Computed values

monoclinic (P21/c) HfO2 with Al on 6.25% of the cation sites and Ta on 6.25% of the cation sites (clamped to the polar phase's (001) plane at +2% biaxial strain, in its own lowest orientation, one quasi-random Hf28Al2Ta2O64 cell) was studied in r2SCAN+rVV10, where its mean bond distance of Al to its bonded neighbours equals 1.943 Å and its mean bond distance of Hf to its bonded neighbours equals 2.117 Å.